Computed values

trigonal Pb2ZnI6 (space group P3m1)
functional: rev-vdW-DF2
CBM effective mass: 0.60 m_0

zinc-blende gallium antimonide (space group F-43m)
functional: mBJ
CBM effective mass: 0.03 m_0
measured: electron mass 0.044 m_e (zincblende, 300 K)